* monoclinic ordered PbZr$_{0.5}$Ti$_{0.5}$O$_3$ [Pm, no. 6], neutral vacancy on the O sublattice (next to 2 Ti), 30-atom supercell, referenced to the pure elements: MACE-MPA-0 (machine-learned potential) (remark: doubtful: it relaxed to a cell whose proportions differ from the given one's by over 8%) formation enthalpy 4.6 eV